Computed values

[DFT-PBEsol] V5Mo2 [I4/mmm]: calculated Eg = 0.00 eV
[r²SCAN+D3(BJ)] Nb8 Tl1 [Fmmm, no. 69]: calculated Eg = 0.00 eV